First-principles data

an O vacancy near the interface of amorphous Al2O3 on bixbyite In2O3(001), 0.0 Å into the amorphous Al2O3 from interface 2
functional: HISS
remark: one site in one model; shallow levels aren't counted; the defect moves or rebonds away from this site; includes a wider rearrangement of the stack; a lower structure may be missing
ground-state defect charge q for εF at the valence-band maximum of In2O3 (bixbyite): 2 e
stable defect charge at EF − E_VBM = Eg in bixbyite In2O3: 0.00 e